DFT results

compound	symmetry	case	theory	electron affinity [eV]
Be₂MgTe₃	Cc	(010) face, 12.6 Å thin film	GGA-PBEsol	3.4